Computed values

clean Ge(100)-p(2×2) buckled-dimer surface after addition of 4.7 HBr per nm², recoil ejection of Br from the surface, outermost Br atom with 1 Br-Ge bond to the surface, recoil along the outward surface normal, 1.28 nm² cell, 0 K by r2SCAN meta-GGA (remark: this method missed its lab check on differences between elements' cohesive energies) -> frozen-atom removal energy (to take neutral Br far away with every atom frozen) 3.30 eV
amorphous indium gallium zinc oxide with an atomic ratio of In:Ga:Zn = 3:1:1, O atom (bonded to 2 In and 1 Ga; 3.66 Å from the defect) at an O vacancy (charge +2; the missing O was bonded to 2 In and 1 Ga; nearest metals Ga at 2.1 Å, In at 2.2 Å, In at 2.3 Å, In at 3.1 Å and Zn at 3.4 Å) by r2SCAN meta-GGA (remark: such values missed their lab check; a learned potential made the glass) -> quadrupole coupling C_Q of ¹⁷O 6.30 MHz, field-gradient asymmetry η 0.59